Calculated properties

SrYAu2Zn2 [P-3m1]
functional: PET-OMat-S (machine-learned potential)
bulk modulus: 57 GPa

IrRh2 [Immm]
functional: r2SCAN
volume: 13.9 Å³ per atom

SrCa2SSe2 [Immm]
functional: r2SCAN
volume: 26.6 Å³ per atom

solid hydrogen peroxide (HO) [P41212], +0.8% biaxial strain in the (110) plane
functional: DD-r2SCANH
theoretical smallest direct gap: 10.54 eV